tetragonal Cd₄SSe₂Te [P4/mmm]; PBEsol; theoretical Eg: 0.00 eV
orthorhombic Cu₃Y₃CdMg₂ [Amm2], -2.25% biaxial (001) strain at constant perpendicular cell length; HISS; theoretical Eg: 0.00 eV
cubic Zn₇Rh [Fm-3m]; PBEsol+DMFT; theoretical Eg: 0.00 eV
AlGaNAs [Pmm2]; HSE06; theoretical Eg: 0.00 eV
La2Lu2SiGeO [Cmmm]; r2SCAN; theoretical Eg: 0.00 eV
trigonal AlInCaF₆ [P312]; WC; theoretical Eg: 4.24 eV
tetragonal GaNi₉Sc₂ [P4/mmm], ε_biax = +2.4% in the (001) plane; r2SCAN; theoretical Eg: 0.00 eV
orthorhombic Cu₃Rh₅ [Cmmm]; WC; theoretical Eg: 0.00 eV